DFT results

MgPb2TeO6 (space group No. 12) by DFT-HSE06 => calculated minimum direct energy gap 4.08 eV
Lu2CaO2F4 (space group No. 139) by DFT-HSE06 => formation energy from the elements -4.0 eV/atom
beta-silver sulfide bromide by r2SCAN+rVV10 => magnetic moment 0.0 μB per atom
Ag2TlKS2 (space group No. 129) by DFT-r2SCAN => formation energy from the elements -0.5 eV/atom
Co2F7 (space group No. 63) by r2SCAN+U => formation energy from the elements -1.9 eV/atom
Al3LuSe6 (space group No. 162) by r2SCAN+rVV10 => magnetic moment 0.0 μB per atom
InNiCl3 (space group No. 194) by r2SCAN+U+rVV10 => magnetic moment 0.0 μB per atom
VClF2 (space group No. 9) by r2SCAN+U => ρ 3.35 g/cc, E_hull (compound itself excluded from the hull) 94 meV per atom
TiBe2Ca2N4 (space group No. 11) by DFT-PBE => V/N 12 Å3/atom
CrCs2Br4 (space group No. 123) by r2SCAN+U+rVV10 => formation energy from the elements -1.6 eV/atom
Ni9Ti2Hf (space group No. 12), no spin by DFT-r2SCAN => formation energy from the elements -0.5 eV/atom
Sr4Fe2O9C (space group No. 42) by r2SCAN+U => formation energy from the elements -2.5 eV/atom